Computed values

RPBE on rescaled r2SCAN geometries gives cleavage through a sheet of Cd on Rh sites in the (111) plane of Rh [Fm-3m] (4.0 Cd per nm² or 1 per 4 primitive cells of the plane, neutral cell, cut between atomic planes 2.19 Å apart) (remark: not checked against measurements; may be of another magnetic state) a change in unrelaxed cleavage energy per Cd atom with respect to the pristine crystal of -0.77 eV, a peak cohesive stress in unrelaxed cleavage, approximated by the stress at r2SCAN's peak-stress opening of 25.7 GPa and a relative change in cohesive strength vs. the pure crystal (estimated at the r2SCAN peak-stress separation) of -13.9 %.